First-principles data

Crystal & Space group & Theory & V$_{zz}$ at the Rh nucleus [×10²¹ V/m²] & EFG asymmetry parameter η at the Rh site \\
\hline
orthorhombic Nb$_3$V$_2$Rh & Cmmm, No. 65 & DFT-r2SCAN & -2.82 & 0.74 \\